Rb4AsH (C2/c); r2SCAN+rVV10 shifted to the HSE06 gap; n_∞: 2.46; clamped-ion dielectric permittivity ε(∞): 6.07; 589 nm refractive index: 2.13; Δn(λ → ∞): 0.151; birefringence (λ = 589 nm): 0.567; direct absorption onset at α = 1 μm⁻¹: 1.02 eV
PtCrHfO₆ (P4₂nm); r2SCAN; formation energy per atom: -2.12 eV atom⁻¹